Computed values

When TaW2Mo (space group Cmm2, #35) is calculated with EAM (force field), the bulk modulus is 268 GPa.
We ran AM05 on SeS (space group P4/mmm) and found that its bulk modulus is 59 GPa.
We ran SevenNet-l3i5 (machine-learned potential) on InScAl2O6 (space group R3, #146) and found that its bulk modulus is 174 GPa.
We ran MACE-MPA-0 (machine-learned potential) on Cd3InGaSnO8 (space group Cm, #8) and found that its bulk modulus is 126 GPa.
We ran PET-OMat-S (machine-learned potential) on RuCoAl (space group Cmcm) and found that its bulk modulus is 182 GPa.
We ran PBEsol+D3(BJ)-ATM on ordered Zn0.5Hg0.5Te (space group P-4m2, #115) and found that its bulk modulus is 51 GPa.
When Ga3AlAs3Sb (space group P3m1, #156) is calculated with PET-OMAD-S (machine-learned potential), the bulk modulus is 59 GPa.
When L12 Pd3Pt is calculated with WC, the bulk modulus is 227 GPa.
When CuMgZnGaS4 (space group I-4, #82) is calculated with SevenNet-0 (machine-learned potential), the bulk modulus is 66 GPa.
We ran SevenNet-l3i5 (machine-learned potential) on FeIrCo12 (space group R-3) and found that its bulk modulus is 140 GPa.
We ran DFT-r2SCAN on Ce3ZrO8 (space group Pm-3m, #221) and found that its bulk modulus is 206 GPa.
We ran SevenNet-l3i5+D3(BJ) (machine-learned potential) on BiSb3SeSTe4 (space group Cm, #8) and found that its bulk modulus is 37 GPa.